First-principles data

Task: estimate the r2SCAN meta-GGA result for the (010) HfNbBC surface in Cmcm.
Answer: surface energy γ 2.12 J/m^2

Q: What does r2SCAN meta-GGA give for the (010) ThB4O8 surface in Pnma?
A: The surface energy γ is 0.91 J/m^2.

Q: What does r2SCAN meta-GGA give for the (10-17) Nb2RePtB5 surface in P-3m1?
A: The surface energy γ is 1.77 J/m^2.

Q: What does r2SCAN+U give for the (13-1) surface of NiAl5O9 in Cc (remark: may be polar)?
A: The surface energy γ is 1.76 J/m^2.

Task: estimate the r2SCAN meta-GGA result for the (0001) BaZrTeO6 surface in P312.
Answer: surface energy γ 0.72 J/m^2

Task: estimate the r2SCAN+rVV10 result for the (011) MgHg10TcSe4S8 surface in P1.
Answer: surface energy γ 0.34 J/m^2

Task: estimate the r2SCAN+rVV10 result for the (010) MgCd2TeSe2 surface in Cmc21.
Answer: surface energy γ 0.42 J/m^2

Task: estimate the r2SCAN+rVV10 result for the (0001) Ga2GeSiSe2 surface in R3m.
Answer: surface energy γ 0.13 J/m^2